{"compound": "Ca3YZr2As6", "space_group": "No. 12", "method": "r2SCAN", "imaginary part of the interband dielectric function at 0.5 eV": 16, "imaginary part of the interband dielectric function at 0.75 eV": 11, "imaginary part of the interband dielectric function at 1 eV": 8.0, "imaginary part of the interband dielectric function at 1.25 eV": 13, "imaginary part of the interband dielectric function at 1.5 eV": 14, "imaginary part of the interband dielectric function at 2 eV": 13}
{"compound": "RbIrCdH6", "space_group": "No. 149", "method": "r2SCAN", "calculated Eg [eV]": 3.20}
{"compound": "LaRhGeO", "space_group": "No. 129", "method": "r2SCAN", "real part of the relative permittivity at 633 nm": 7.4, "optical dielectric constant (imaginary part, 633 nm)": 16}
{"compound": "Na3Tl2NiO6", "space_group": "C2/m", "method": "r2SCAN+U", "O 2p electron count per atom (filled states)": 5.0, "barycentre of the filled part of the O 2p band referenced to the valence band edge Ev [eV]": -2.19}
{"compound": "Y2NiZn7", "space_group": "P-4m2", "method": "r2SCAN", "density of states at the Fermi level [per eV per atom]": 0.56}
{"compound": "Ba3Sr2Cu", "space_group": "No. 12", "method": "r2SCAN", "average atomic basin volume of barium from Bader analysis [Å3]": 47.1, "average atomic basin volume of strontium from Bader analysis [Å3]": 71.8, "average atomic basin volume of copper from Bader analysis [Å3]": 43.1}
{"compound": "Ba2WF8", "space_group": "C2/m", "method": "HSE06", "calculated lowest direct bandgap [eV]": 2.16}
{"compound": "Ag2Cr3SbS8", "space_group": "No. 166", "method": "r2SCAN", "bulk modulus K [GPa]": 83}